Simulation summary

cadmium metaarsenate (space group P-31m, trigonal), gap: G0W0, wavelength: 589, thickness: 500; G₀W₀@r2SCAN; calculated G0W0 band gap to which the spectrum is shifted: 4.92 eV